Calculations on CsAl7(0001) surface in R-3m with DFT (PBE) yield a surface energy of 0.39 J/m2.
Calculations on the (112) face of TiSb2 (titanium diantimonide) in I4/mcm with DFT (PBE) yield a surface energy of 0.82 J/m2.
Calculations on CaBe2P2(01-11) surface in P-3m1 with DFT (r2SCAN) yield a surface energy of 0.53 J/m2.
Calculations on CsPt2Si(0001) surface in R-3m (same orientation, cut at a different position) with DFT (PBE) yield a surface energy of 0.55 J/m2.